{"formula": "Ag1 Br1 H3 N1(010) surface", "sg": "P21/m, #11", "case": "14.8 Å thin film", "xc": "vdW-DF2", "VBM depth below vacuum [eV]": 5.68}
{"formula": "rubidium hexafluorobromate(V) (RbBrF6)", "sg": "R-3m, #166", "xc": "HSE06", "theoretical electronic band gap [eV]": 5.36}
{"formula": "Hf2 N3 Zr2", "sg": "P-1, #2", "case": "neutral nitrogen vacancy (next to 2 Hf and 4 Zr), 28-atom simulation cell, with respect to the elemental phases", "xc": "r²SCAN+SOC", "remark": "doubtful: it includes the strain energy of another functional's geometry", "formation enthalpy [eV]": 3.85}
{"formula": "Ba4ZnO", "sg": "Cmcm", "xc": "r2SCAN", "heat of formation [eV atom⁻¹]": -0.97}
{"formula": "Au1 Ba2 P1", "case": "(110) slab, thickness t ≈ 8 Å (ordered-cell indices), As substitution at the outermost P sites", "xc": "PBEsol", "average nearest-neighbor distance [Å]": 3.313, "nearest-neighbour distance from a substitution site to the rest of the slab [Å]": 3.332}
{"formula": "La2 Rh9 Sr1", "sg": "R-3m, #166", "case": "neutral lanthanum vacancy, 36-atom simulation cell, with respect to the elemental phases", "xc": "SG4", "remark": "doubtful: it includes the strain energy of another functional's geometry", "formation enthalpy [eV]": 4.99}
{"formula": "Al3 Sc2 Zn1(10-10) surface", "sg": "P63/mmc, #194", "case": "13.8 Å thin film", "xc": "PBEsol", "theoretical electronic band gap [eV]": 0.00}
{"formula": "MoSi2-type Cr2Al", "case": "chromium-site silicon, 1 out of 18", "xc": "PBEsol", "N(E) within ~0.4 eV of EF [states/eV per atom]": 0.772}
{"formula": "24R-carborundum", "case": "silicon-site rhenium (site 6 of 8), doped with 12.5% rhenium", "xc": "r2SCAN", "cell parameter a [Å]": 3.070, "c [Å]": 62.09, "avg. dopant–NN distance (4 neighbors) [Å]": 2.045, "change in average atomic volume [%]": 2.171}
{"formula": "Rb2RhF6", "sg": "P-3m1", "case": "(11-20) surface, 11.8 Å film", "xc": "r2SCAN", "average nearest-neighbor distance [Å]": 2.121, "vertical distance between the film's topmost and bottommost nuclei [Å]": 11.29, "minimum atomic pair distance r_min [Å]": 1.867}
{"formula": "Fe3 Hf2 Sn1", "sg": "P63/mmc, #194", "xc": "PET-OMat-S (machine-learned potential)", "atomic volume [Å^3/atom]": 15.7}
{"formula": "As2 Ni8 Sn1", "sg": "P-1, #2", "xc": "PBEsol", "remark": "without LO-TO splitting", "highest Γ-point phonon frequency [cm^-1]": 332}
{"formula": "Nb1 Pt1", "sg": "P4/mmm, #123", "case": "niobium-site manganese, 1 out of 16", "xc": "r2SCAN", "substitution energy E_sub [eV]": 0.59}
{"formula": "As2 Ga6 In1 P5", "sg": "R3m, #160", "case": "neutral phosphorus vacancy (site 5 of 5), 42-atom supercell", "xc": "HSE06", "remark": "doubtful", "M_tot per cell [Bohr magnetons]": 1, "largest on-site spin moment [Bohr magnetons]": 0.148}
{"formula": "LaNi4In6", "sg": "I-42m", "case": "(001) surface, 14.2 Å film", "xc": "HSE06", "N(E) within ~0.2 eV of EF [states/eV per atom]": 0.537}
{"formula": "IrRhNi2Al4", "sg": "P4/mmm", "case": "(110) surface, 4.1 Å film", "xc": "PBEsol", "remark": "doubtful", "N(E) within ~0.2 eV of EF [states/eV per atom]": 0.495}
{"formula": "Bi2 Ga1 Hf3 Zr3", "sg": "P-62m, #189", "xc": "HSE06", "N(E) within ~0.4 eV of EF [states/eV per atom]": 0.306, "shear modulus (VRH average) [GPa]": 63.43, "Young's modulus (Voigt–Reuss–Hill average) [GPa]": 160.5, "elastic modulus C11 [GPa]": 209.3, "elastic modulus C12 [GPa]": 81.02, "elastic modulus C13 [GPa]": 74.06}
{"formula": "Sc5As4Se", "sg": "Immm", "case": "(010) surface, 5.4 Å film", "xc": "rev-vdW-DF2", "N(E) within ~0.2 eV of EF [states/eV per atom]": 0.386}
{"formula": "zircon-type scandium orthovanadate", "case": "oxygen-site germanium, 1 out of 24", "xc": "PBEsol+DMFT", "largest persistent d-electron local moment in the paramagnet [Bohr magnetons]": 1.009, "largest equal-time local magnetic moment of any d shell [Bohr magnetons]": 1.691}
{"formula": "VCo2Ga3", "sg": "P4/mmm", "case": "neutral Co-on-V antisite, 24-atom cell", "xc": "r2SCAN", "remark": "doubtful", "N(E) within ~0.4 eV of EF [states/eV per atom]": 0.535, "spin polarisation of the electronic states near the Fermi level [%]": 10.08, "M_tot per cell [Bohr magnetons]": 7.189, "largest on-site spin moment [Bohr magnetons]": 1.641}
{"formula": "Au3 Hf1 Hg1 Li1", "sg": "Cm, #8", "xc": "PBEsol", "crystallographic density Dx [g/cc]": 15.25, "average nearest-neighbor distance [Å]": 2.755, "cell parameter a [Å]": 9.381, "unit-cell parameter b [Å]": 3.680, "c [Å]": 6.558, "lattice parameter β (conventional cell) [°]": 110.0}
{"formula": "Cs1 Te1 Tl1", "sg": "P3m1, #156", "xc": "r²SCAN+SOC", "electron effective mass m* [m_e]": 0.81}
{"formula": "Zn6S5Se", "sg": "P31m", "case": "neutral Se-on-S antisite (site 1 of 2), 36-atom cell, from the pure elements", "xc": "MACE-MPA-0 (machine-learned potential)", "formation enthalpy [eV]": 0.26}
{"formula": "In3AsS3", "sg": "Cm", "xc": "rMS-RPBEl", "remark": "doubtful: it includes the strain energy of another functional's geometry", "heat of formation [eV atom⁻¹]": -0.39}
{"formula": "ordered Mg0.5Zn0.25Hg0.25Se0.5Te0.5", "sg": "Amm2, #38", "xc": "B1WC", "mixing energy relative to Zn3HgSe2Te2 and Mg3HgSe2Te2 in the Amm2 structure [meV per atom]": 10.44}
{"formula": "ordered GaP0.8Sb0.2(010) surface", "sg": "Cm, #8", "case": "5.9 Å thin film", "xc": "r2SCAN", "electron affinity [eV]": 4.88}
{"formula": "Cu3 Pd4 Sn2", "sg": "C2/m, #12", "case": "neutral palladium vacancy (next to 4 Cu, 4 Pd and 4 Sn), 36-atom supercell", "xc": "r2SCAN", "mean outward NN displacement Δr around the defect [Å]": -0.038, "maximum host-atom displacement Δr_max [Å]": 0.114}
{"formula": "Au3 Mg2 Ti1(110) surface", "sg": "P4/mmm, #123", "case": "8.9 Å thin film", "xc": "HSE06", "N(E) within ~0.2 eV of EF [states/eV per atom]": 0.400, "largest on-site spin moment [Bohr magnetons]": 1.317}
{"formula": "La4 Mn2 Ni3 Pt3 Si8", "sg": "C2, #5", "xc": "HSE06", "heat of formation [eV atom⁻¹]": -0.94}
{"formula": "Cl2 I1 V1", "sg": "Amm2, #38", "case": "neutral iodine on the chlorine site (site 2 of 3), 32-atom simulation cell, with respect to the elemental phases", "xc": "SevenNet-0 (machine-learned potential)", "remark": "doubtful: it includes the strain energy of another functional's geometry", "formation enthalpy [eV]": 1.16}
{"formula": "AuAsO4", "sg": "I-4", "xc": "PBEsol", "remark": "doubtful", "hole effective mass (harmonic mean over directions) [m_e]": 3.644}
{"formula": "Cr2 Ti1 V5", "sg": "I4/mmm, #139", "xc": "r2SCAN", "atomic volume [Å^3/atom]": 13.1}